formula & symmetry & method & effective mass of electrons [m₀] \\
\hline
Y₂MoO₆ & I4₁/acd & DFT-r2SCAN & 4.50 \\
C₁₈H₁₅AgN₄O₄ & P1̄ & r2SCAN+rVV10 & 11.00 \\
K₄Au₂SbP & Amm2 & r2SCAN+rVV10 & 0.34 \\
BaAg₂GeSe₂S₂ & C2 & r2SCAN+rVV10 & 0.37 \\
AgHgVO₄ & C2 & DFT-r2SCAN & 1.50 \\
NaLiMnCl₄ & Imma & r2SCAN+U & 2.80 \\
PbSeCl & C2/m & r2SCAN+rVV10 & 0.81 \\
CsLi₂BS₃ & Pnma & DFT-r2SCAN & 1.30 \\
Rb₄AgCd₃F₁₂ & Im3̄m & DFT-r2SCAN & 15.00 \\
RbKCdSn & Amm2 & DFT-r2SCAN & 0.55 \\
Ra₃P₆O₆N₈ & P3̄ & DFT-r2SCAN & 0.49 \\
Na₂Li₂NpO₄ & C2/m & DFT-r2SCAN & 5.60 \\
InOF & Pbcm & DFT-r2SCAN & 0.27 \\
Ho2Se3 & Fddd & r2SCAN+rVV10 & 0.38 \\
C₁₁H₁₃NO₄ & P1̄ & r2SCAN+rVV10 & 4.20 \\
KNaNbCl₆ & P3̄1c & r2SCAN+rVV10 & 6.00 \\
MgB12H12 & Cc & r2SCAN+rVV10 & 2.00 \\
Dy(HCO₂)₃ & R3m & DFT-r2SCAN & 1.30 \\
Ca₂SBr₂ & R3̄m & r2SCAN+rVV10 & 0.87 \\
Cs2CoPdO4 & C2/m & r2SCAN+U+rVV10 & 12.00 \\
CsNaPo & P4/nmm & r2SCAN+rVV10 & 0.21 \\
CePI & C2/m & r2SCAN+rVV10 & 1.70 \\
Cd5ZnBr12 & C2/m & r2SCAN+rVV10 & 0.29 \\
MnRh2Te4 & Fd-3m & r2SCAN+rVV10 & 0.54 \\